{"compound": "CuFeIr4Se8", "space_group": "No. 216", "system": "point defect Fe_Ir^×, 28-atom cell, from the pure elements", "method": "DFT (LDA)", "remark": "not the ground state; doubtful: it includes the strain energy of another functional's geometry", "formation energy [eV]": 0.2}
{"compound": "Hf2VC3", "space_group": "C2/m", "system": "(100) surface, 20.3 Å film", "method": "PET-OMat-S (machine-learned potential)", "specific surface energy [J/m^2]": 1.5}
{"compound": "shandite-type Co3S2Sn2", "system": "point defect Sb_Sn (8-fold site), 1 in 8", "method": "DFT (PBEsol)", "electronic DOS in a window of about ±0.4 eV centered on the Fermi energy [states/eV per atom]": 0.581, "spin polarization near the Fermi level [%]": 12.36, "total spin magnetic moment of the cell [μB]": 4, "highest spin magnetic moment among all atomic sites [μB]": 0.345}
{"compound": "ordered Al0.25In0.75", "space_group": "No. 139", "method": "DFT (PBE)", "volume [Å³/atom]": 25}
{"compound": "Au2Nb3", "system": "slab cut parallel to the (001) plane, about 8 Å thick, with Cd for the outermost Au", "method": "DFT (PBEsol)", "mean nearest-neighbour distance [angstrom]": 2.862, "thickness t measured between outermost atomic centres [angstrom]": 6.441, "first-neighbor distance from a substitutional site to the film's host atoms [angstrom]": 2.970}
{"compound": "ordered Sn0.75Ge0.25O", "space_group": "No. 107", "method": "rev-vdW-DF2", "volume [Å³/atom]": 17}
{"compound": "europium sulphide (EuS)", "space_group": "No. 225", "method": "SevenNet-0 (machine-learned potential)", "formation energy [eV per atom]": -2.2, "observed": "formation enthalpy = -106.7 kcal/mol (298 K)"}
{"compound": "LiPd2Sn", "space_group": "Fm-3m", "method": "SCAN", "electronic DOS in a window of about ±0.4 eV centered on the Fermi energy [states/eV per atom]": 0.389}
{"compound": "AgAs2CuS2", "space_group": "No. 31", "method": "DFT (r2SCAN)", "remark": "doubtful: it includes the strain energy of another functional's geometry", "formation energy [eV per atom]": -0.2}
{"compound": "Bi3SbTe6", "system": "point defect Va_Te^× (site 4 of 6) in a sheet, 20-atom cell, from the pure elements", "method": "DFT (PBE)", "formation energy [eV]": 1.7}
{"compound": "CoFe", "space_group": "No. 221", "method": "DFT (PBE)", "highest spin magnetic moment among all atomic sites [μB]": 2.719, "observed": "ordered moment = 2.9 μB (for Fe)"}
{"compound": "CdZn4O5", "space_group": "Cm", "system": "neutral O vacancy (site 4 of 5), 30-atom cell", "method": "DFT (PBEsol)", "calculated width of the largest electronic gap close to EF [eV]": 1.265, "calculated highest occupied to lowest unoccupied eigenvalue gap [eV]": 1.265}
{"compound": "rutile iridium(IV) oxide", "system": "point defect O_i^×, 24-atom cell", "method": "DFT (PBEsol)", "electronic DOS in a window of about ±0.4 eV centered on the Fermi energy [states/eV per atom]": 0.454}
{"compound": "Ca4OPSb", "space_group": "No. 107", "method": "DFT (LDA)", "softest optical mode frequency at q = 0 (negative if unstable) [cm^-1]": 97.79}
{"compound": "O4TaV", "space_group": "No. 65", "method": "DFT (PBEsol)", "formation energy [eV per atom]": -2.6}
{"compound": "C2NbSi", "space_group": "No. 160", "system": "point defect Va_Si^×, 28-atom cell, from the pure elements", "method": "AM05", "remark": "doubtful: it includes the strain energy of another functional's geometry", "formation energy [eV]": 3.8}
{"compound": "O6Si2Ti", "space_group": "No. 15", "method": "DFT (PBE)", "cell length a [angstrom]": 9.749, "b [angstrom]": 8.827, "c-axis length [angstrom]": 5.370, "theoretical density [g/cm³]": 3.059, "mean nearest-neighbour distance [angstrom]": 1.659, "β (conventional cell) [deg]": 110.0}
{"compound": "BiSbSnTe4", "space_group": "No. 160", "method": "rev-vdW-DF2", "volume [Å³/atom]": 33}
{"compound": "CaB6", "space_group": "Pm-3m", "system": "(110) surface, 8.8 Å film", "method": "rSCAN", "remark": "doubtful: it includes the strain energy of another functional's geometry", "specific surface energy [J/m^2]": 3.1}
{"compound": "Cd3In3MgZn", "space_group": "No. 1", "method": "DFT (PBEsol)", "volume [Å³/atom]": 22}
{"compound": "Al3As6Ga2In", "space_group": "No. 8", "system": "(010) face, 6.1 Å film", "method": "HSE06@PBE", "E_vac − E_VBM [eV]": 5.6}
{"compound": "TiGaCl6", "space_group": "R3", "system": "sheet, 2 layers", "method": "hybrid DFT (HSE06)", "calculated electronic band gap [eV]": 2.1}
{"compound": "CuPt-ordered GaP0.5As0.5", "system": "point defect S_As, 1 in 7", "method": "DFT (PBEsol)", "calculated width of the largest electronic gap close to EF [eV]": 0.996, "calculated highest occupied to lowest unoccupied eigenvalue gap [eV]": 0.000, "observed": "undoped GaP0.5As0.5 (alloy, F-43m): band gap = 2.05 eV"}
{"compound": "nickel tungsten oxide (NiWO4)", "space_group": "No. 13", "system": "point defect W_Ni^×, 24-atom cell, from the pure elements", "method": "DFT (r2SCAN)", "remark": "not the ground state", "formation energy [eV]": 1.2}
{"compound": "HgY", "space_group": "No. 221", "system": "(110) face, 10.4 Å film", "method": "SevenNet-0 (machine-learned potential)", "specific surface energy [J/m^2]": 0.6}
{"compound": "Ge2Si2TaTi", "space_group": "No. 5", "method": "PET-MAD-S 1.6 (machine-learned potential)", "softest optical mode frequency at q = 0 (negative if unstable) [cm^-1]": 115.1}
{"compound": "GeSiO4", "space_group": "Cmmm", "system": "(010) surface, 9.3 Å film", "method": "DFT (PBE)", "mean nearest-neighbour distance [angstrom]": 1.820, "z_max − z_min of the slab's atomic positions [angstrom]": 8.526, "minimum interatomic distance [angstrom]": 1.721}
{"compound": "Chevrel-phase InMo6Se8", "space_group": "No. 148", "system": "point defect B_Se (3-fold site), 1 in 16", "method": "GFN1-xTB (tight binding)", "electronic DOS in a window of about ±0.4 eV centered on the Fermi energy [states/eV per atom]": 0.721}
{"compound": "ordered Hf0.5Ti0.5SSe", "space_group": "No. 10", "method": "DFT (PBEsol)", "remark": "doubtful", "electronic DOS in a window of about ±0.2 eV centered on the Fermi energy [states/eV per atom]": 0.148}
{"compound": "sodium metathioborate (NaBS2)", "space_group": "No. 14", "system": "(010) face, 8.2 Å film", "method": "hybrid DFT (HSE06)", "calculated lowest direct bandgap [eV]": 3.263}
{"compound": "MoTi", "space_group": "No. 221", "system": "point defect Hf_Ti, 1 in 16", "method": "DFT (r2SCAN)", "energy of substitution [eV]": 0.2}
{"compound": "C2GeMo", "space_group": "No. 156", "system": "(11-20) face, 6.4 Å film", "method": "DFT (PBE)", "electronic DOS in a window of about ±0.2 eV centered on the Fermi energy [states/eV per atom]": 0.307}